Calculated properties

Ti2SiGe [C2/m] was studied in DFT-PBEsol, where its lowest optical phonon at the zone centre (negative if imaginary) equals 41.32 cm⁻¹.

NiFe [P4/nmm] (started as Cmme) was studied in DFT (LDA) (remark: doubtful: it includes the strain energy of another functional's geometry), where its energy of formation equals 0.05 eV/atom.

VCoSi [Pnma] (+1.12% shear strain between [001] and [010]) was studied in PET-OMAD-S (machine-learned potential), where its energy relative to the unstrained cell equals 0.518 meV/atom and its shear stress equals 1.253 GPa.

Ta₂NbN₃ [R32] (+0.8% biaxial strain in the (10-10) plane) was studied in DFT-PBEsol, where its volume equals 10.8 Å³/atom.